Computed values

Task: estimate the PBEsol ΔSCF on HSE06 geometries result for a Si atom (bonded to 4 Si at 2.33 to 2.35 Å; 2.9 Å into the Si0.75Ge0.25 from the interface) in a stack of SiO2 on Si0.75Ge0.25(110) strained to Si (remark: atoms' shifts narrowly missed their lab check; one small model of the interface; the frozen core made Si's shifts 12% too large in test molecules).
Answer: Si 2p binding energy shift relative to the average inside the Si0.75Ge0.25 layer -0.14 eV, initial-state (IS) term of the Si 2p core-level shift (CLS) with the mean line inside the Si0.75Ge0.25 set to zero -0.24 eV and final-state contribution to the Si 2p core-level shift relative to the mean line inside the Si0.75Ge0.25 0.10 eV

Task: estimate the HSE06 (relaxed in HSE06) result for nitrogen incorporated in place of oxygen in an amorphous oxide of In, Ga and Zn in the atomic ratio 5:1:6 (O position, pre-defect bond distances (Å): 1.97 (Zn), 2.05 (In), 2.12 (In), 2.33 (Zn)) (remark: a learned potential made the glass; not checked against measurements, and a related check on crystals missed; the RPA puts such levels lower in energy; one site in one model).
Answer: trap depth E_c − E_t (1+/1−) 0.67 eV

Task: estimate the ωB97M-V//ωB97X-D3(BJ) result for gas-phase bond cleavage in CFBrI⁻ yielding CFI + Br⁻ (remark: not checked against measurements).
Answer: D(0 K) 1.15 eV

Task: estimate the LAK on r²SCAN geometries result for an In atom (bonded to 4 O; to 5 O without the defect; 2.65 Å from the defect) at an O vacancy holding one H (charge +1; as H on metal; the missing O was bonded to 1 In and 3 Zn; nearest metals Zn at 1.9 Å, Zn at 1.9 Å, Zn at 2.5 Å, In at 2.7 Å and In at 3.3 Å) in indium zinc oxide (amorphous, 1 In per 3 Zn) (remark: such values missed their lab check, which had only other elements; a learned potential made the glass; the structure isn't a minimum in HSE06).
Answer: ¹¹⁵In quadrupolar coupling constant C_Q -239 MHz

Task: estimate the r²SCAN on r²SCAN+rVV10 geometries result for the adsorbed product of the step O-H* + Ti(NMe2)4 → O-Ti(NMe2)3* + HNMe2 on a-InGaZnO4 with OH coverage of 6.9 nm⁻² (adsorbed at a surface density of 0.86 × 10¹⁴ per cm²) (remark: one small patch, and a learned potential made the glass; the surface is metastable, as it has a lower form; the product may have lower forms).
Answer: vacuum level (VL) shift due to the adsorbate, referenced to the adsorbate-free surface -0.29 eV

Task: estimate the ωB97M-V/SMD//B3LYP-D4 result for the second intermediate minimum on the reaction profile for Si–N scission by NH2O⁻ in the water-solvated silicon nitride model cluster Si(NHSiH3)3-NH2 (3 further explicit waters, etchant at 1 mol/L, associative path; at this point: adduct).
Answer: bond order (Wiberg) of the Si–N linkage to the departing fragment 0.38, intrinsic atomic orbital (IAO) charge on the Si center 1.72 e, IAO atomic charge on the departing N atom -0.77 e and WBI of the newly formed Si–O bond 0.68

Q: What does RPBE//PBE0-D3(BJ) give for the gas-phase reaction SiCl3OCH3 → SiHCl3 + HCHO (remark: the same calculation in ωB97M-V missed its lab check on main-group barriers)?
A: The ΔH‡_298 (single step) is 304.7 kJ/mol.

Q: What does a mean-field microkinetic model on r²SCAN+rVV10//rev-vdW-DF2 (worse than guessing on published processes) give for thermal ALD of CoAl on Al/Co-terminated CoAl(110) from Co(acac)3, then Al(N(CH3)2)3, then H2 (doses: 10 Pa for 2 s then 100 Pa for 10 s then 100 Pa for 10 s, with 5 s purges, acac: acetylacetonate) (remark: this model missed its lab check; the model has no sink for the precursor's carbon, so any that stays limits growth; the slab's lower magnetic state isn't used; self-limited growth, off the film's composition, with solid Al2O3 favoured)?
A: The net GPC (Al, 400 °C) is 5.3 atoms/nm² and the net GPC (Co, 400 °C) is 0.39 atoms/nm².